Crystal	Symmetry	Case	Functional	Remark	Ionization energy [eV]
Mg2TaN3	Cmc2_1	(100) surface plane, 10.1 Å thick film	r2SCAN	-	4.9
NaAgCdSe2	P3m1	(11-20) surface, 8.7 Å film	vdW-DF-cx	-	5.0
ordered Si0.5Ge0.5	C2/m	(001) surface plane, d_slab = 13.4 Å, hydrogen termination	LDA	doubtful: the cell's symmetry or starting geometry may have kept it from a lower structure	4.8
InSnBr3	R-3	(10-10) surface plane, 8.9 Å thick film	optPBE-vdW	-	5.6
Ba4CaTe5	R-3m	(11-20) surface, 7.2 Å film	r2SCAN	-	3.8
Cu2CdGeS3Se	Cm	(010) surface plane, 7.8 Å thick film	PBEsol	-	5.6
Sr2SbBr	-	thin (001)-oriented layer, thickness ≈ 10 Å, indexed as {100} in the underlying cubic cell, As substituted for the outermost Sb	HSE06	-	3.8
MgBe2N2	P-3m1	(10-11) surface, 9.1 Å film	HISS	-	5.0
CdZn2Se3	Cc	(010) surface plane, 18.4 Å thick film	r²SCAN+D4	-	5.9
AlZrTaO6	P4_2nm	(100) surface plane, 9.3 Å thick film	PBEsol	-	7.7
BaInTaO5	-	thin (110)-oriented layer, ≈11-Å-thick layer with the outermost Ba substituted by Pb, indices in the ordered crystal's lattice basis	r2SCAN	-	6.6
CdZn3Se2Te2	P3m1	(11-20) surface plane, 4.2 Å thick film	LDA	-	5.9
La2NiZnO6	R-3	(11-20) surface, 5.5 Å film	r2SCAN	-	6.3
Sr3SeTe2	Immm	(001) surface plane, 6.9 Å thick film	PBEsol	-	4.0
MgPb2SnSe4	C2/m	(010) surface plane, 10.4 Å thick film	r²SCAN+rVV10	-	4.5
Cs2CeCl6	P-3m1	(0001) surface plane, 6.0 Å thick film	N12-SX	-	7.8
Cd2ZnS2Te	Cm	(010) surface plane, 6.2 Å thick film	HISS+SOC	-	6.4
RbLi2F3	I4/mmm	(100) surface plane, 9.6 Å thick film	HISS	-	9.2
SnPtSe4	C2/m	atomically thin sheet, N = 3 layers	LDA	-	5.6
GaBNP	C2/m	sheet, 2 layers	HISS+SOC	doubtful: the k-points may have missed a band edge, or a crossing of bands	6.2
Ga6PAs5	C2	(100) surface plane, 11.9 Å thick film	r²SCAN+SOC	-	5.2
MgBe2Se3	Cc	(010) surface, 5.8 Å film	LDA	-	5.9
Sr2Pb	Pnma	(001) surface plane, 5.0 Å thick film	HISS+SOC	doubtful: the k-points may have missed a band edge, or a crossing of bands	2.5
TiS3	Cmcm	sheet, 1 layer	r²SCAN+D3(BJ)	-	5.6